Computed values

compound & space group & system & theory & wave-like tunneling fraction of the lattice thermal conductivity at 300 K from the Boltzmann transport equation in r2SCAN with the mass of one element altered [%] & r2SCAN BTE 4ph share of heat-carrying phonon scattering at T = 300 K with mass substitution on one element [%] & phonon mean free path at 50% cumulative lattice thermal conductivity at 300 K (BTE, r2SCAN, one element's mass changed) [nm] & lattice thermal conductivity along the a axis at 300 K from the Boltzmann transport equation in r2SCAN with the atomic mass of one element changed [W/(m K)] & κ$_{L}$ along b at 300 K (r2SCAN, phonon BTE, modified mass for one element) [W/(m K)] & phonon thermal conductivity in the c direction at 300 K from the BTE with r2SCAN force constants and one element assigned a different mass [W/(m K)] \\
\hline
Be2 Mg1 S4 Zn1 & I$\bar{4}$, #82 & temperature: 300, grain: 20, mass of: Zn, mass: 24.3 & Boltzmann equation in r2SCAN, with Zn's mass set to 24.3 & 0.53 & 6.0 & 139.3 & 29.58 & 29.58 & 26.52 \\
Cs2Rb6AuIn11 & R-3c & temperature: 300, mass of: Au, mass: 300.0 & Boltzmann equation in r2SCAN, with Au's mass set to 300 & 35.90 & 14.1 & 18.5 & 0.22 & 0.22 & 0.21 \\
Al1 As1 Be1 Te1 & R3m, #160 & temperature: 300, mass of: Al, mass: 9.0 & Boltzmann equation in r2SCAN, with Al's mass set to 9 & 0.11 & 10.9 & 203.2 & 72.35 & 72.35 & 48.10 \\
Al1 B1 N2 & P$\bar{4}$m2, #115 & temperature: 300, grain: 20, mass of: B, mass: 27.0 & Boltzmann equation in r2SCAN, with B's mass set to 27 & 0.28 & 3.1 & 62.1 & 69.55 & 69.55 & 47.73 \\
S1 Si1 Te1 & I2$_{1}$2$_{1}$2$_{1}$, #24 & temperature: 300, mass of: Te, mass: 32.1 & Boltzmann equation in r2SCAN+rVV10, with Te's mass set to 32.1 & 1.19 & 18.3 & 28.2 & 5.22 & 6.35 & 7.17 \\
zinc-blende magnesium selenide & - & temperature: 300, mass of: Se, mass: 127.6 & Boltzmann equation in r2SCAN+rVV10, with Se's mass set to 127.6 & 0.63 & 14.7 & 80.8 & 23.20 & 23.20 & 23.20 \\
WMoSe2S2 & Pmc21 & temperature: 300, mass of: W, mass: 96.0 & Boltzmann equation in r2SCAN+rVV10, with W's mass set to 96 & 0.00 & 2.0 & 172.9 & 76.73 & 72.42 & 3.63 \\
Mg2HgCdS4 & I-42m & temperature: 300, mass of: Cd, mass: 65.4 & Boltzmann equation in r2SCAN, with Cd's mass set to 65.4 & 4.09 & 25.3 & 16.4 & 4.21 & 4.21 & 2.09 \\